First-principles data

Mo(NH)Br4 on Mo/N-terminated β-Mo2N(001) was studied in rev-vdW-DF2, where its shortest bond from adsorbate Mo to surface Mo equals 2.88 Å, its shortest bond from adsorbate Br to surface Mo equals 2.57 Å, its shortest bond from adsorbate N to surface Mo equals 2.00 Å, its longest Mo-Br bond length within the adsorbate equals 2.73 Å, its Mo-N bond length within the adsorbate equals 1.87 Å and its N-H bond length within the adsorbate equals 1.03 Å.